First-principles data

Compound, Symmetry, Theory, Result
In2S5, C2/m, r2SCAN+D3(BJ), average distance from S to its 3 nearest neighbors 2.487 Å
W4S3Te5, Cm, r2SCAN+rVV10, average distance from S to its 3 nearest neighbors 2.424 Å
HgCu2SiSeSTe2, Cm, hybrid DFT (HSE06), average distance from S to its 3 nearest neighbors 2.251 Å; average distance from Se to its 3 nearest neighbors 2.446 Å
ordered Al2Se1.5S1.5, Cm, r2SCAN+D3(BJ), average distance from S to its 3 nearest neighbors 2.372 Å; average distance from Se to its 3 nearest neighbors 2.460 Å